{"formula": "BiVS₂", "sg": "#194", "xc": "r2SCAN meta-GGA", "volume [A^3/atom]": 20.9}